CsMgTlTe2 (C2/m, No. 12), (010)-oriented surface, film thickness 7.0 Å | DFT-HSE06 | calculated min. direct gap: 2.370 eV
CaTi2O4-type magnesium aluminate, Pt on the Mg site (Pt_{Mg}), substituted fraction x = 1/6 | DFT-HSE06 | calculated maximum bandgap in the neighbourhood of the Fermi energy: 3.888 eV | calculated energy of the lowest unoccupied state relative to the highest occupied state: 3.888 eV
TiCu2Al4 (R3m), Zr substituting for Ti, 1 in 4 | DFT-PBEsol | ΔE_sub: 0.29 eV
Ru4CoAl5 (P4/mmm, No. 123), (110)-oriented surface, film thickness 4.2 Å | DFT-PBEsol | DOS within ~0.2 eV of EF: 1.373 states/eV per atom | spin polarisation near the Fermi level: -21.02 % | max. atomic spin moment ms: 1.133 μ_B
SrCaIr2Si2 (P4mm), neutral Ir-on-Si antisite (site 2 of 2), 24-atom cell | DFT-PBEsol | DOS within ~0.4 eV of EF: 0.514 states/eV per atom
Ba2Au3Sn4Ge (P-4m2, No. 115), neutral vacant Sn site (Vac_{Sn}) (site 2 of 3), periodic cell with 30 atoms | DFT-PBEsol | DOS within ~0.4 eV of EF: 0.388 states/eV per atom
Hf2NiSi2 (P4/mbm, No. 127), (100)-oriented surface, film thickness 6.1 Å | DFT-HSE06 | electron affinity: 3.80 eV
Pt3Ni5 (P4/mmm, No. 123) | MEAM (force field) (remark: without LO-TO splitting) | top zone-centre optical mode: 253 cm^-1
4H-tin disulfide (P6_3mc, No. 186), Cd on the Sn site (Cd_{Sn}), substituted fraction x = 1/18 | DFT (LDA) | ΔE_sub: 1.84 eV
SrCaCu4O4 (I-4m2, No. 119) | AM05 | electron band mass: 0.41 mₑ
Ta2Pt4Ni3 (C2/m, No. 12), (001)-oriented surface, film thickness 15.1 Å | DFT-PBEsol | specific surface energy: 2.71 J/m²
SrAg4Ge2 (Cmmm, No. 65), (100)-oriented surface, film thickness 4.4 Å | PET-OMat-S (machine-learned potential) | specific surface energy: 0.76 J/m²